Simulation summary

MoRu₂Cu (P4/mmm, no. 123); WC; DOS within ~0.2 eV of EF: 0.704 states/eV per atom; average electron speed at the Fermi level: 3.299 10⁵ m/s
Na₂PbCdCl₆ (R3, no. 146); DFT (r2SCAN); average electronic part of the relative permittivity: 3.203; polarization-averaged long-wavelength refractive index: 1.790; double refraction (ne − no): 0.003
ZnInAlSe₄ (I4̄, no. 82); DFT (PBEsol); average electronic part of the relative permittivity: 7.323; polarization-averaged long-wavelength refractive index: 2.706
Rb₂PdF₃Cl (Amm2, no. 38), strained +2.25% in shear between [001] and [010]; WC; calculated lowest direct band-gap energy E_dir: 1.699 eV
YNb₂Ge₂ (I4/mmm, no. 139), keeping the YV₂Ge₂ lattice; hybrid DFT (HSE06) (remark: without LO-TO splitting); highest optical phonon frequency at Γ: 359 1/cm
BaCa₃S₄ (Cmmm, no. 65), strained +4.5% in shear between [001] and [100]; hybrid DFT (HSE06); calculated energy band gap: 3.15 eV
Ta3Mo (P4/nmm); hybrid DFT (HSE06); formation energy from the elements: -0.12 eV/atom
GaAlBSb₃ (Imm2, no. 44); hybrid DFT (HSE06); formation energy from the elements: 0.08 eV/atom
α-Bi2SeO5 (Aem2), +1.6% biaxial strain in the (100) plane, other dimensions held; RS-DDH; calculated energy band gap: 4.51 eV
molybdenum diphosphide (Cmc2₁, no. 36), under biaxial strain of -2% in the (100) plane; PBEsol+DMFT; largest long-lived d-shell local moment in the paramagnetic state: 0.059 μB; maximum short-time (τ = 0) d-shell moment: 1.700 μB; QP mass enhancement: 1.077
CsSnI3 (I4/mcm); PBEsol0 (remark: without LO-TO splitting); highest optical phonon frequency at Γ: 117 1/cm
V3MoS5Se3 (P3m1); HSE06+D3(BJ); volume: 17.3 Å³ per atom
V₃TiRh₂ (P4mm, no. 99); DFT (PBEsol); frequency of the lowest Γ-point optical mode (negative values denote imaginary frequencies): 105.0 1/cm
AcCuTeO₆ (P312, no. 149); DFT (r2SCAN) (remark: doubtful); orientationally averaged effective hole mass (harmonic average): 4.978 m0
TiTaCu (P4/nmm, no. 129), keeping the TiWCu lattice; HISS+SOC; calculated energy band gap: 0.00 eV
Cd2HgZnTe3S (Pmm2); r2SCAN+D3(BJ)+SOC; calculated energy band gap: 0.41 eV
K2ZnPbO4 (P2/m), on the lattice of K2CdPbO4; HISS+SOC (remark: without LO-TO splitting); highest optical phonon frequency at Γ: 523 1/cm
VAu₅ (Amm2, no. 38); DFT (PBEsol); DOS within ~0.4 eV of EF: 0.731 states/eV per atom; near-EF spin polarization: 30.35 %; highest phonon frequency at q = 0 for the cell used in the calculation: 201.2 1/cm; maximum spin magnetic moment on a single atom: 1.647 μB
CuSn₂Sb (R3m, no. 160); PET-OMAD-S (machine-learned potential); elastic constant C44: 22.79 GPa; Poisson's ratio (Voigt–Reuss–Hill average): 0.365; longitudinal sound velocity vl (polycrystalline): 3.400 km/s; speed of sound (shear waves, polycrystal): 1.568 km/s; θD from elastic constants: 183.1 K
Ni₅PtB₆ (Cm, no. 8); DFT (PBEsol); formation energy from the elements: -0.14 eV/atom
K₂Li₂PbO₄ (C2/m, no. 12); DFT (r2SCAN); formation energy from the elements: -1.61 eV/atom
Be₄ZnSe₅ (R3m, no. 160); DFT (PBEsol); conduction-band effective mass: 0.36 m0
InAlO₃ (R3m, no. 160); DFT (r2SCAN); unit-cell parameter a: 3.243 Å; c-axis lattice parameter: 17.94 Å; ρ: 5.787 g/cm³; mean NN distance: 1.936 Å; distance from oxygen to the closest atom in its first coordination shell: 1.872 Å; longest O bond length in the first coordination shell: 1.890 Å
Hf₄ZrRh (P4/mmm, no. 123); DFT (r2SCAN); formation energy from the elements: -0.29 eV/atom
MnMg₃Se₄ (P4̄2m, no. 111); N12 (remark: doubtful); orientationally averaged effective hole mass (harmonic average): 1.354 m0
YTiB₄ (Pmmm, no. 47); RPA@r2SCAN; energy relative to the composition-weighted average of YB₂ and TiB₂ in their P6/mmm forms: 83.46 meV atom⁻¹
CaIrSn3 (I4mm); PET-OMat-S (machine-learned potential) (remark: without LO-TO splitting); highest optical phonon frequency at Γ: 202 1/cm
Mg₂ZrAu₄Ge (P4/mmm, no. 123), keeping the Mg₂ZrRh₄Ge lattice; DFT (PBEsol); DOS within ~0.2 eV of EF: 0.417 states/eV per atom
SrZn₂AgGa (I4mm, no. 107); DFT (PBEsol); frequency of the lowest Γ-point optical mode (negative values denote imaginary frequencies): 50.07 1/cm
MgIn2SeS3 (P1), +3.6% uniaxial strain along [100]; DFT (PBEsol); frequency of the lowest Γ-point optical mode (negative values denote imaginary frequencies): 74.50 1/cm; average electronic part of the relative permittivity: 5.851; polarization-averaged long-wavelength refractive index: 2.419
HfSnPtS₆ (P312, no. 149); rVV10; formation energy from the elements: -0.82 eV/atom
MgHgTe2 (P-4m2); PET-OMAD-S (machine-learned potential); energy relative to the composition-weighted average of HgTe and MgTe in their F4̄3m forms: 13.63 meV atom⁻¹